Computed values

We ran PBEsol+DMFT on the (110) surface of Fe2Si (P4/mmm) (7.8 Å film) and found that its calculated E_g is 0.00 eV.